According to PET-OMat-S (machine-learned potential), orthorhombic TiW in Cmmm, no. 65 ((001)-plane biaxial strain: +2%) has a lowest zone-center optical phonon frequency (negative if imaginary) of 146.5 1/cm.
At the SevenNet-l3i5 (machine-learned potential) level, rhombohedral Pb4ZrO6 in R-3c, no. 167 shows a lowest zone-center optical phonon frequency (negative if imaginary) of -129.7 1/cm.
At the MACE-MPA-0 (machine-learned potential) level, tetragonal SnNbGe2 in P-4m2, no. 115 shows a lowest zone-center optical phonon frequency (negative if imaginary) of 20.70 1/cm.
At the PET-OMAD-S (machine-learned potential) level, rhombohedral Ag3SBr in R32, no. 155 shows a lowest zone-center optical phonon frequency (negative if imaginary) of -44.89 1/cm.
According to MACE-MPA-0 (machine-learned potential), β-WC ((110)-plane biaxial strain: -1%) has a lowest zone-center optical phonon frequency (negative if imaginary) of -172.1 1/cm.
At the PET-OMat-S (machine-learned potential) level, trigonal IrCuAl3 in P3m1, no. 156 shows a lowest zone-center optical phonon frequency (negative if imaginary) of 130.1 1/cm.
According to MACE-MPA-0 (machine-learned potential), tetragonal YOCl in P4/nmm, no. 129 (keeping the CeOCl lattice) has a lowest zone-center optical phonon frequency (negative if imaginary) of -36.75 1/cm.
According to DFT (PBEsol), In2GaP3 in I-4m2 has a lowest zone-center optical phonon frequency (negative if imaginary) of 62.92 1/cm.
According to DFT (PBE), rhombohedral Sn2BiTaO6 in R-3, no. 148 has a lowest zone-center optical phonon frequency (negative if imaginary) of -49.71 1/cm, a mean electronic dielectric constant ε∞ of 7.650 and a static refractive index n(0) averaged over directions of 2.766.
According to PET-OMat-S (machine-learned potential), a two-dimensional crystal of SnS (uniaxial Δa/a0 = +1.6%, with a the shortest lattice vector) has a lowest zone-center optical phonon frequency (negative if imaginary) of 48.80 1/cm.
According to r2SCAN meta-GGA, tetragonal Ti2N2O in I4/mmm, no. 139 has a lowest zone-center optical phonon frequency (negative if imaginary) of 205.2 1/cm.
According to r²SCAN+D3(BJ), β-GaS has a lowest zone-center optical phonon frequency (negative if imaginary) of 22.42 1/cm.
According to DFT-LDA, Ga4Sb3P in P-43m has a lowest zone-center optical phonon frequency (negative if imaginary) of 58.46 1/cm.
At the DFT (PBE) level, tetragonal AgO in P42/mmc, no. 131 ((001)-plane biaxial strain: -0.8%) shows a lowest zone-center optical phonon frequency (negative if imaginary) of 110.8 1/cm.
According to DFT (PBE), delta-WN in P-6m2 has a lowest zone-center optical phonon frequency (negative if imaginary) of 452.5 1/cm.
At the DFT (PBEsol) level, HgZnTe2 in P-4m2 (-1.5% uniaxial strain along [110]) shows a lowest zone-center optical phonon frequency (negative if imaginary) of 30.12 1/cm.
According to DFT (PBE), rhombohedral LaGaO3 in R-3c, no. 167 ((0001)-plane biaxial strain: -1.2%) has a lowest zone-center optical phonon frequency (negative if imaginary) of -45.06 1/cm.
At the WC level, rhombohedral MgGa2P2 in R-3m, no. 166 shows a lowest zone-center optical phonon frequency (negative if imaginary) of 86.27 1/cm.
At the MACE-MPA-0 (machine-learned potential) level, hexagonal PbSrPt2O6 in P-6m2, no. 187 shows a lowest zone-center optical phonon frequency (negative if imaginary) of -144.2 1/cm.
According to DFT (PBE), rhombohedral Li2NbBiO6 in R-3, no. 148 ((0001)-plane biaxial strain: +2.25%) has a lowest zone-center optical phonon frequency (negative if imaginary) of 69.32 1/cm, a mean electronic dielectric constant ε∞ of 7.189 and a static refractive index n(0) averaged over directions of 2.681.
According to SevenNet-l3i5 (machine-learned potential), rhombohedral WCo3Si4 in R3, no. 146 has a lowest zone-center optical phonon frequency (negative if imaginary) of 131.7 1/cm.
According to DFT (PBEsol), orthorhombic GaAl2N3 in Cmc21, no. 36 has a lowest zone-center optical phonon frequency (negative if imaginary) of 133.2 1/cm and a mean electronic dielectric constant ε∞ of 4.957.
According to DFT (PBEsol), rhombohedral Pb2SSe in R-3m, no. 166 (+4.5% biaxial strain parallel to (0001), zero out-of-plane strain) has a lowest zone-center optical phonon frequency (negative if imaginary) of -54.41 1/cm.
At the r2SCAN meta-GGA level, a two-dimensional crystal of Al4TeSe2S shows a lowest zone-center optical phonon frequency (negative if imaginary) of 63.25 1/cm.